{"compound": "Ca3PbCl8", "space_group": "R-3m", "method": "r2SCAN+rVV10", "theoretical band-gap energy [eV]": 4.54}